| crystal | case | functional | remark | result |
|---|---|---|---|---|
| Cl₂ on clean Ti(0001) | coverage 0.84 per nm², reacted: split into 2 × Cl (on Ti), 1 Cl-Cl bond opened | vdW-DF2 | - | shortest bond from adsorbate Cl to surface Ti 2.53 Å |
| InCl₃ on clean TiN(100) | associative (non-dissociative) adsorption at 0.86 nm⁻² | r2SCAN+rVV10 | partly dissociated, with a bond stretched by over 18% | shortest bond from adsorbate Cl to surface Ti 2.45 Å; largest change in In-Cl bond length on adsorption 0.518 Å |
| adsorbed MoCl₅ on the clean (001) surface of C54-TiSi₂ | associative (non-dissociative) adsorption at 0.64 nm⁻² | rev-vdW-DF2 | the thin slab distorts; the surface is metastable, as it has a lower form; at best metastable, as a reacted form is lower in r2SCAN+rVV10 | shortest bond from adsorbate Cl to surface Ti 2.34 Å |